Computed values

Within ωB97M-V/SMD//B3LYP-D4, the intermediate in the aqueous cleavage of the Si-P bond of SiH2(OH)-PH2 (a cluster model of phosphorus-doped silicon) by HF (3 further explicit waters, etchant at 1 mol/L, associative path; at this point: adduct) is found to have a Wiberg bond index of the Si–P bond to the leaving group of 0.89, a charge of the central Si in Knizia's intrinsic atomic orbital scheme of 1.09 e, a q_IAO(leaving P) of -0.21 e and a bond order (Wiberg) of the new Si–F linkage of 0.37.

the fifth transition state in the aqueous oxidation of the Si-P bond of SiH2(OH)-PH2 (a cluster model of phosphorus-doped silicon) by peracetic acid (3 further explicit waters, etchant at 1 mol/L, multistep oxidation; at this point: Si-P breaks and 2 H transfers) was studied in ωB97M-V/SMD//B3LYP-D4, where its Wiberg bond index of the Si–P bond to the leaving group equals 0.59, its charge of the central Si in Knizia's intrinsic atomic orbital scheme equals 1.12 e and its q_IAO(leaving P) equals 0.84 e.